{"formula": "TiTaO4", "sg": "Cmmm", "case": "no spin", "xc": "DFT-PBE", "energy of formation [eV/atom]": -2.84}